Calculated properties

When C_{O} in c-In2O3 (q = +4, C displaced from the lattice site on relaxation, similar to a vacancy–interstitial complex) is calculated with hybrid DFT (HSE06), the C–In distance (5th nearest In among the neighbors of C and of its original site) is 4.59 Å.